DFT results

Cu2GeHgS2Te2 (Fmm2, no. 42), -1.6% biaxial strain in the (010) plane by PET-OMat-S (machine-learned potential) → mean atomic volume 24.3 Å³ per atom
O9Sc4Sr3 (R-3, no. 148) by rigid-ion Morse (force field) → mean atomic volume 14.0 Å³ per atom
Cd3SeTe2 (Pmm2, no. 25) by PET-MAD-S 1.6 (machine-learned potential) → mean atomic volume 33.0 Å³ per atom
IrMgTaZn (F-43m, no. 216) by optB88-vdW → mean atomic volume 15.8 Å³ per atom
CuSSe2SnY (Cc, no. 9), +2.4% biaxial strain in the (100) plane by r2SCAN+rVV10 → mean atomic volume 24.2 Å³ per atom
SrLaAg2Sn2 (P-3m1) by SevenNet-0 (machine-learned potential) → mean atomic volume 28.1 Å³ per atom
MoNbS3Se (P3m1, no. 156) by r2SCAN+rVV10 → mean atomic volume 19.4 Å³ per atom
Al9HfNbTa (Fmm2, no. 42) by r2SCAN+SOC → mean atomic volume 16.1 Å³ per atom
α-rubidium telluride (Pnma, no. 62) by PET-OMat-S+D3(BJ) (machine-learned potential) → mean atomic volume 44.9 Å³ per atom
Zn2Cd3SSe4 (Imm2), -0.75% biaxial strain in the (001) plane by hybrid DFT (HSE06) → mean atomic volume 25.7 Å³ per atom
CdSb4SeTl4 (R3m, no. 160) by HSE12s → mean atomic volume 35.5 Å³ per atom
Cd3S2Te4Zn3 (P3m1, no. 156) by Stillinger-Weber (force field) → mean atomic volume 27.8 Å³ per atom
thallium hexafluoroantimonate (R-3m, no. 166) by PET-MAD-S 1.6 (machine-learned potential) → mean atomic volume 16.8 Å³ per atom
BaO6Pb2Ru (R-3, no. 148) by OFR2 → mean atomic volume 15.6 Å³ per atom
Ag2HgGeS4 (I-4) by hybrid DFT (HSE06) → mean atomic volume 23.4 Å³ per atom
AuPd (Pmmn, no. 59) by DFT (LDA) → mean atomic volume 15.3 Å³ per atom